First-principles data

Q: What does PET-MAD-S 1.6 (machine-learned potential) give for hcp Ta [P63/mmc]?
A: The frequency of the lowest Γ-point optical mode (negative values denote imaginary frequencies) is -50.42 cm^-1.